Simulation summary

ZrNi6Ga in P4/mmm, #123
functional: r²SCAN
Zr 4d PDOS at EF (states/eV/Zr atom): 0.12
Ni 3d PDOS at EF (states/eV/Ni atom): 0.63
Ga 4s PDOS at EF (states/eV/Ga atom): 0.012
Ga 4p PDOS at EF (states/eV/Ga atom): 0.085

Ba3Ca4Sn4 in Immm
functional: r²SCAN
a-axis hole effective mass: 0.39 m_0
mh* (∥ b): 0.96 m_0

YMg4Zn2 in P4_2/mnm, #136
functional: r²SCAN
bare intraband plasma frequency ħω_p: 3.85 eV
minimum unscreened plasma energy over polarizations: 3.57 eV
position of the lowest plasmon resonance: 11.76 eV
LSPR quality factor −ε′/ε″ (λ = 633 nm): 0.97
solar energy absorption of an opaque layer: 28 %
luminous transmittance T_lum for a 10 nm thin film: 25 %

GeTa3S6 in P63/mcm
functional: r²SCAN
Ge 4s PDOS at EF (states/eV/Ge atom): 0.011
Ge 4p PDOS at EF (states/eV/Ge atom): 0.091
Ta 5d PDOS at EF (states/eV/Ta atom): 0.62
S 3p PDOS at EF (states/eV/S atom): 0.068

NpI2Br in C2/m
functional: HSE06
calculated Eg^dir: 2.63 eV

Ca2Pd4AgSb3 in P-4m2, #115
functional: r²SCAN
C11: 115 GPa
C12: 57.5 GPa
C13: 88.2 GPa
C33: 128 GPa
C44: 11.3 GPa
C66: 12.5 GPa

C14H12Cl4Sn in C2/c, #15
functional: HSE06
calculated Eg^dir: 4.04 eV
calculated band gap with SOC: 3.73 eV
calculated lowest direct bandgap including spin-orbit interaction: 4.05 eV

Ag3GaBr2F6 in C2/m, #12
functional: r²SCAN
magnitude of CQ(Br): 215 MHz
highest Br NQR frequency: 113 MHz